Simulation summary

Task: estimate the r2SCAN+D4 result for orthorhombic ScO(IO₃) in Pnma.
Answer: atomic volume 16 Å³ per atom